1. the reaction Al(CH3)F* → Al(CH3)* + F* on W(110): rev-vdW-DF2 (remark: this method puts whole depositions too far uphill) Δ_rE for separately adsorbed species 0.21 eV
2. amorphous Si3N4 with 4.3 NH2 and 4.3 NH per nm², reaction [C5H7O2]* + Ru(dmbd)(CO)3 → [C5H7O2]Ru(dmbd)(CO)2* + CO (Ru(dmbd)(CO)3 = tricarbonyl(2,3-dimethylbutadiene)ruthenium) at a full inhibitor layer of acetylacetone (enol) (bound by Hacac + NH2* → C5H7O2* + NH3; 3.4 per nm²), less one molecule per cell,, 1.16 nm² cell: r2SCAN+rVV10 (remark: not checked against measurements; an unconfirmed saddle; its edge-sharing tetrahedra may be unusually reactive; one patch of a glass that a learned potential made; the slab has a lower form) E_TS − E(separated reactants) 1.09 eV, reaction barrier from the adsorbed state 1.87 eV
3. bare Ru(0001) versus amorphous SiO2 with 4.1 OH per nm², initial uptake of (diisopropylamino)silane with no inhibitor, precursor at 10 Pa: transition-state theory on r2SCAN+rVV10 (no better than guessing on published processes) (remark: this method missed its lab check on sticking probabilities; first steps on ideal surfaces, not a film's selectivity; one patch of a glass that a learned potential made; the reference surface relaxed to a lower form; the slab has a lower form; this approach missed its lab check on selectivity; uptake on Ru(0001) may be too high) log10 of the ratio of the uptake rate on Ru(0001) to that on SiO2 at 150 °C 0.0, log10 of the ratio of the uptake rate on Ru(0001) to that on SiO2 at 250 °C 0.4, log10 of the ratio of the uptake rate on Ru(0001) to that on SiO2 at 350 °C 1.2
4. cerium-doped HfO2 in the monoclinic P21/c structure (12.5% of cation sites, layer-by-layer filling of adjoining cation planes perpendicular to the ferroelectric phase's a axis), Hf28Ce4O64 supercell, zero stress: LDA (remark: not checked against measurements) calculated energy band gap (counting any defect levels) 2.09 eV
5. gas-phase oxidative addition RhCp + Si2H6 → Rh(SiH3)2Cp: ωB97X-D3(BJ) Hirshfeld charge on Rh in the product 0.24 e
6. gaseous TeMeF: PBE0-D3(BJ) Te-C bond distance, center to ligand 2.116 Å, Te-F bond distance, center to ligand 1.916 Å, IAO atomic charge at the Te center 0.70 e, central-atom Te charge from Bader charge analysis 0.87 e
7. an O vacancy with added H near the interface of amorphous HfO2 on amorphous InGaZn4O7, 0.1 Å into the amorphous InGaZn4O7 from interface 2: r2SCAN (remark: one site in one model; one charge is only metastable; the glass itself may hold the carrier; the passivant doesn't stay bonded at the defect; includes a wider rearrangement of the stack; its depth differs with its charge; the same calculation in HSE06 missed its lab check) trap energy E_T − E_V for the +3/+1 transition, with respect to the a-InGaZn4O7 valence band 1.96 eV
8. Zr-doped Pca21 HfO2, 75% of cation sites, with (010)-layered dopants occupying adjacent cation planes in sequence, Zr24Hf8O64 supercell, zero stress: r2SCAN+rVV10 mass density 7.148 g/cm^3, effective polar phonon frequency 308 cm^-1
9. Au [Fm-3m, No. 225], N_i, in the lowest-lying minimum on its diffusion path: r2SCAN (remark: the same calculation in PBEsol missed its lab check) trace of the relaxation volume tensor 13.3 Å³
10. Cl⁻ formation from gaseous AlCl2(SH) by electron-induced ion-pair dissociation, leaving AlCl(SH)⁺: CCSD(T)//ωB97X-D3(BJ) (remark: not checked against measurements) 0 K thermochemical threshold energy 8.94 eV
11. OH-terminated amorphous Al2O3 (7.2 OH nm⁻²), O atom (bonded to H and C; donating an H bond to O) of intact adsorbed hexafluoroacetylacetone (enol), θ = 0.90 nm⁻²: r2SCAN+rVV10 (remark: one small patch, and a learned potential made the glass; the surface is metastable, as it has a lower form) O-H bond distance 1.06 Å, O-C bond distance 1.27 Å, H···acceptor distance of the hydrogen bond donated to O 1.44 Å, vertical distance above the highest heavy atom of the adsorbate-free surface 0.6 Å
12. gas-phase reaction SiH2(CH3)2 → SiHCH3 + CH4: CCSD(T)//PBE0-D3(BJ) (remark: not checked against measurements) ΔH_r(T = 298 K) 219.8 kJ mol⁻¹
13. low-density non-crystalline InGaZnO4 (mass density 5.53 g/cm³), O atom (bonded to 2 Ga and 1 Zn at 1.82 to 2.01 Å), quenched, defect-free, sample ID 6: LAK on r2SCAN geometries (remark: such values missed their lab check; a learned potential made the glass) ¹⁷O quadrupole coupling constant (C_Q) 4.43 MHz
14. shorted metal-ferroelectric-metal structure of Pca2_1 HfO2(001) with Ag(111) as top and bottom electrodes, 8 cation monolayers, single-domain state, abrupt contacts to face-centred cubic Ag strained onto the film, P defined relative to centrosymmetric cubic fluorite: r2SCAN+rVV10 (remark: not checked against measurements) out-of-plane internal field E_int in the film (positive if parallel to the polarization) -2.0 MV/cm
15. BeTe [F-43m, No. 216], 1/2[1-10](111) slip, glide set: PBEsol on r2SCAN geometries (remark: not checked against measurements) γ_us (normal and lateral relaxation) 919 mJ/m²
16. L10 PdCd, monocrystalline with (001) top facet, current flow in the plane of that facet and normal to [100], zero surface specularity: r2SCAN + a Boltzmann size-effect model (remark: not checked against measurements; its bulk resistivity comes from a calculation that missed its lab check) resistivity at 295 K for a film thickness of 5 nm 28.0 μΩ cm, resistivity at 295 K for a film thickness of 10 nm 16.8 μΩ cm, resistivity at 295 K for a film thickness of 20 nm 10.6 μΩ cm